Simulation summary

According to PET-MAD-S 1.6 (machine-learned potential), SrHfSb6 [Cm] has an atomic volume of 28.8 A^3/atom.